SiHN(C(CH3)(NCH3))(CH3)* → Me-amd* + SiH* on Ni-terminated δ-Ni2Si(100) (b < a < c), Me-amd: N,N'-dimethylacetamidinate by r2SCAN+rVV10//rev-vdW-DF2 (remark: the same calculation in rev-vdW-DF2 missed its lab check) -> forward activation barrier from the adsorbed reactant 0.86 eV
reaction Ir(EtCp)(cod)* → Ir(cod)* + (EtCp)* on Ir(111), cod: 1,5-cyclooctadiene by r2SCAN+rVV10//rev-vdW-DF2 (remark: the same calculation in rev-vdW-DF2 missed its lab check; the saddle is mainly another motion than the bond's breaking) -> forward activation barrier from the adsorbed reactant 0.89 eV, transition-state level on the energy profile, with the gas-phase reactant as zero -0.77 eV
the reaction CO* → C* + O* on Al-terminated θ-CuAl2(001) by optB88-vdW//rev-vdW-DF2 (remark: the same calculation in rev-vdW-DF2 missed its lab check) -> forward activation barrier from the adsorbed reactant 0.37 eV, transition-state level on the energy profile, with the gas-phase reactant as zero -0.50 eV
decomposition of surface-bound CHCHC(O)CCHC to surface-bound CCHC(O)CCHC and hydrogen adatom on Mo(110) by rev-vdW-DF2 (remark: this method missed its lab check) -> forward activation barrier from the adsorbed reactant 0.88 eV
the reaction SiHOC(CH3)(CHC(CH3)(O))* → acac* + SiH* on Rh(111), acac: acetylacetonate by r2SCAN+rVV10//rev-vdW-DF2 (remark: the same calculation in rev-vdW-DF2 missed its lab check; the saddle has no imaginary mode on a rigid slab; the slab's lower magnetic state isn't used) -> forward activation barrier from the adsorbed reactant 0.75 eV
decomposition of surface-bound CH3N(C)CH2CH(CH3)O to surface-bound CH3N(C)CH2CH(CH2)O and hydrogen adatom on Ni(111) by rev-vdW-DF2 (remark: this method missed its lab check) -> forward activation barrier from the adsorbed reactant 1.22 eV
reaction Mo(CH3NCH2)(N(CH3)2)* → Mo(N(CH3)2)* + CH3NCH2* on Si-terminated hexagonal MoSi2(10-11) by RPBE//rev-vdW-DF2 (remark: only an estimate, as no saddle converged) -> forward activation barrier from the adsorbed reactant 0.08 eV
the reaction CCN* → CN* + C* on Si-terminated PtSi(011) (axes b < a < c) by optB88-vdW//rev-vdW-DF2 (remark: the same calculation in rev-vdW-DF2 missed its lab check; the surface itself rearranges) -> forward activation barrier from the adsorbed reactant 2.16 eV
CH2CO_ad → CH2C_ad + O_ad on IrSi (011) (Si-terminated, axes b < a < c) by optB88-vdW//rev-vdW-DF2 (remark: the same calculation in rev-vdW-DF2 missed its lab check) -> forward activation barrier from the adsorbed reactant 1.47 eV, transition-state level on the energy profile, with the gas-phase reactant as zero -0.46 eV
loss of one Cl atom from adsorbed SiCl2I to the Co/Si-terminated CoSi(100) surface, leaving SiClI* and Cl* by rev-vdW-DF2 (remark: this method missed its lab check) -> forward activation barrier from the adsorbed reactant 0.20 eV
decomposition of surface-bound Al(CH3)2F to surface-bound Al(CH3)2 and fluorine adatom on W(110) by rev-vdW-DF2 (remark: this method missed its lab check; a bond is so stretched that an adsorbate may be little more than its pieces) -> forward activation barrier from the adsorbed reactant 0.72 eV
CH2CH* dissociation into CH2* and CH* on the Al/Co-terminated CoAl(110) surface by optB88-vdW//rev-vdW-DF2 (remark: the same calculation in rev-vdW-DF2 missed its lab check) -> forward activation barrier from the adsorbed reactant 1.25 eV
CH2CNCH2(a) → CH2CN(a) + CH2(a) at the Si-terminated NiSi2(111) surface by r2SCAN+rVV10//rev-vdW-DF2 (remark: the same calculation in rev-vdW-DF2 missed its lab check) -> forward activation barrier from the adsorbed reactant 1.00 eV
reaction TaNF* → TaN* + F* on N-terminated ε-TaN(10-11) by rev-vdW-DF2 (remark: this method missed its lab check) -> forward activation barrier from the adsorbed reactant 0.97 eV
Al(N(CH3)2)F2* → Al(N(CH3)2)F* + F* on the Al-terminated γ-TiAl(110) surface by rev-vdW-DF2 (remark: this method missed its lab check) -> forward activation barrier from the adsorbed reactant 0.66 eV, transition-state level on the energy profile, with the gas-phase reactant as zero -1.86 eV
the reaction BN(C(CH3)(NCH3))(CH3)* → Me-amd* + B* on Ru(10-11), Me-amd: N,N'-dimethylacetamidinate by RPBE//rev-vdW-DF2 -> forward activation barrier from the adsorbed reactant 1.39 eV
the reaction Ti(NH)* → Ti* + NH* on N/Ti-terminated TiN(100) by optB88-vdW//rev-vdW-DF2 (remark: the same calculation in rev-vdW-DF2 missed its lab check) -> forward activation barrier from the adsorbed reactant 2.17 eV
surface reaction CNH2* → CNH* + H* on the Si-terminated MnP-type RhSi(011) surface (axes b < a < c) by optB88-vdW//rev-vdW-DF2 (remark: the same calculation in rev-vdW-DF2 missed its lab check) -> forward activation barrier from the adsorbed reactant 1.07 eV
dissociation of adsorbed RuH2(PF3) into adsorbed RuH(PF3) and adsorbed H on the Ru/Si-terminated (110) surface of CsCl-type RuSi by RPBE//rev-vdW-DF2 -> forward activation barrier from the adsorbed reactant 0.59 eV
surface reaction C5H5* → cyclo[CCHCHCHCH]* + H* on Al3Ti(110) (Al termination) by rev-vdW-DF2 (remark: this method missed its lab check) -> forward activation barrier from the adsorbed reactant 1.02 eV
Mo(NH)F4* rearrangement to Mo(HF)NF3* over Mo/N-terminated β-Mo2N(001) by optB88-vdW//rev-vdW-DF2 (remark: the same calculation in rev-vdW-DF2 missed its lab check) -> forward activation barrier from the adsorbed reactant 1.22 eV
loss of one Cl atom from adsorbed AlCl2F to the Al/Rh-terminated RhAl(110) surface, leaving AlClF* and Cl* by RPBE//rev-vdW-DF2 (remark: the saddle has no imaginary mode on a rigid slab) -> forward activation barrier from the adsorbed reactant 0.23 eV, transition-state level on the energy profile, with the gas-phase reactant as zero -0.92 eV
loss of one H atom from adsorbed CH2CH to the Al/Ni-terminated NiAl(110) surface, leaving C2H2* and H* by RPBE//rev-vdW-DF2 -> forward activation barrier from the adsorbed reactant 0.65 eV
splitting of chemisorbed OSiO into adsorbed SiO and an oxygen adatom on Si-terminated TaSi2(10-12) by r2SCAN+rVV10//rev-vdW-DF2 (remark: the same calculation in rev-vdW-DF2 missed its lab check) -> forward activation barrier from the adsorbed reactant 0.52 eV
SiBrCl2* → SiBrCl* + Cl* on Si-terminated TiSi(210) (b < c < a) by r2SCAN+rVV10//rev-vdW-DF2 (remark: the same calculation in rev-vdW-DF2 missed its lab check) -> forward activation barrier from the adsorbed reactant 0.18 eV
loss of one H atom from adsorbed CH3CC to the Al/Sc-terminated Al3Sc(111) surface, leaving CH2CC* and H* by r2SCAN+rVV10//rev-vdW-DF2 (remark: the same calculation in rev-vdW-DF2 missed its lab check) -> forward activation barrier from the adsorbed reactant 1.12 eV
the reaction SiF2N(CH3)2* → SiFN(CH3)2* + F* on Si-terminated tetragonal WSi2(112) by rev-vdW-DF2 (remark: this method missed its lab check) -> forward activation barrier from the adsorbed reactant 0.68 eV
Br transfer from adsorbed TiBr4 to the Si/Ti-terminated C54-TiSi2(131) surface (unit cell with a < b < c) to give TiBr3* and Br* by r2SCAN+rVV10//rev-vdW-DF2 (remark: the same calculation in rev-vdW-DF2 missed its lab check; it probably has a faster way to split) -> forward activation barrier from the adsorbed reactant 0.33 eV, transition-state level on the energy profile, with the gas-phase reactant as zero -3.44 eV
the reaction Co(CH3N(CH2)CH2CH2N(CH3)CH3)* → Co* + CH3N(CH2)CH2CH2N(CH3)CH3* on Si-terminated CoSi2(111) by rev-vdW-DF2 (remark: this method missed its lab check) -> forward activation barrier from the adsorbed reactant 0.98 eV
loss of one Cl atom from adsorbed SiCl2CH3 to the Ni/Si-terminated NiSi(111) surface, leaving SiClCH3* and Cl* by optB88-vdW//rev-vdW-DF2 (remark: the same calculation in rev-vdW-DF2 missed its lab check) -> forward activation barrier from the adsorbed reactant 0.31 eV
the reaction C2* → 2 C* on Co(0001) by r2SCAN+rVV10//rev-vdW-DF2 (remark: the same calculation in rev-vdW-DF2 missed its lab check; its magnetic state may differ from rev-vdW-DF2's) -> forward activation barrier from the adsorbed reactant 2.15 eV
reaction AlH(EtCp)* → Al(EtCp)* + H* on Al-terminated RuAl(100) by rev-vdW-DF2 (remark: this method missed its lab check; the top lies below the separated reactants or products) -> forward activation barrier from the adsorbed reactant 0.58 eV